{"formula": "beta-SiC", "case": "Ga replacing Si, charge -1, defect conc. 1E20 cm-3, w/o free-carrier scattering", "xc": "r2SCAN + T-matrix and Boltzmann transport", "remark": "this method missed its lab check on dopants that give free carriers; the defect's scattering is probably a little low; may not be converged in the phonon mesh", "200 K lattice thermal conductivity [W/mK]": 381, "400 K lattice thermal conductivity [W/mK]": 196, "600 K lattice thermal conductivity [W/mK]": 136}
{"formula": "Si", "case": "substitutional Er impurity, 1E20 defects/cm3 of charge +1, Er relaxes away from the ideal site, phonon scattering by carriers not included", "xc": "r2SCAN + T-matrix and Boltzmann transport", "remark": "this method missed its lab check on dopants that give free carriers; rough, as its electronic state depends on the k-points; sensitive to a small gap between the defect's levels", "200 K lattice thermal conductivity [W/mK]": 57.3, "400 K lattice thermal conductivity [W/mK]": 37.6, "600 K lattice thermal conductivity [W/mK]": 29.2}
{"formula": "GaN", "case": "In replacing Ga, neutral defects, 1 × 10²⁰ cm⁻³, directionally averaged", "xc": "r2SCAN + T-matrix and Boltzmann transport", "remark": "this method missed its lab check", "200 K lattice thermal conductivity [W/mK]": 219, "400 K lattice thermal conductivity [W/mK]": 114, "600 K lattice thermal conductivity [W/mK]": 79.1}
{"formula": "diamond (C)", "case": "substitutional Mn impurity, defect charge +1, spin moment 2 μB, concentration 1·10²⁰ cm⁻³, neglecting scattering by free electrons and holes", "xc": "HSE06 (partly with r2SCAN force constants) + T-matrix and Boltzmann transport", "remark": "the same calculation in r2SCAN missed its lab check on dopants that give free carriers; leaves out scattering by the defect's spin or reorientation; from a small supercell, whose images affect the defect strongly", "200 K lattice thermal conductivity [W/mK]": 1030, "400 K lattice thermal conductivity [W/mK]": 548, "600 K lattice thermal conductivity [W/mK]": 472}
{"formula": "MgO", "case": "K replacing Mg, charge -1, defect conc. 1E20 cm-3, w/o free-carrier scattering", "xc": "PBEsol (partly with r2SCAN force constants) + T-matrix and Boltzmann transport", "remark": "the same calculation in r2SCAN missed its lab check on dopants that give free carriers; the defect's scattering is probably a little low", "200 K lattice thermal conductivity [W/mK]": 64.4, "400 K lattice thermal conductivity [W/mK]": 32.4, "600 K lattice thermal conductivity [W/mK]": 21.2}
{"formula": "α-Al2O3", "sg": "R-3c", "case": "In on Al's site, neutral, 1e20 defects/cm³, averaged over directions", "xc": "HSE06 (partly with r2SCAN force constants) + T-matrix and Boltzmann transport", "remark": "the same calculation in r2SCAN missed its lab check", "200 K lattice thermal conductivity [W/mK]": 45.0, "400 K lattice thermal conductivity [W/mK]": 20.8, "600 K lattice thermal conductivity [W/mK]": 14.2}
{"formula": "zinc-blende GeSi", "sg": "F-43m", "case": "interstitial H, ordered model, charge -1, no free-carrier scattering, 1e20 defects/cm³", "xc": "r2SCAN + T-matrix and Boltzmann transport", "remark": "this method missed its lab check on dopants that give free carriers; the real, disordered material conducts heat much less well", "200 K lattice thermal conductivity [W/mK]": 116, "400 K lattice thermal conductivity [W/mK]": 64.2, "600 K lattice thermal conductivity [W/mK]": 45.4}
{"formula": "Ge", "case": "substitutional Cu impurity, charge -3, defect conc. 1E20 cm-3, w/o free-carrier scattering", "xc": "HSE06 (partly with r2SCAN force constants) + T-matrix and Boltzmann transport", "remark": "the same calculation in r2SCAN missed its lab check on dopants that give free carriers; from a small supercell, whose images affect the defect strongly", "200 K lattice thermal conductivity [W/mK]": 57.3, "400 K lattice thermal conductivity [W/mK]": 32.2, "600 K lattice thermal conductivity [W/mK]": 22.7}